DFT results

| Compound | Space group | System | Functional | Remark | log10 of the equilibrium association constant K = [XY]/([X][Y]) in dilute solution at 100 °C (pair and free-solute concentrations per host atom) | log10 of the equilibrium association constant K = [XY]/([X][Y]) in dilute solution at 400 °C (pair and free-solute concentrations per host atom) |
|---|---|---|---|---|---|---|
| copper | Fm-3m, cubic | Al-Mo pair (Al on Cu's site and Mo on Cu's site), 108-site supercell | PBEsol on rescaled r²SCAN geometries | not checked against measurements; may not be converged with the k-mesh; only an order of magnitude, with no vibrational entropy | 2.3 | 2.0 |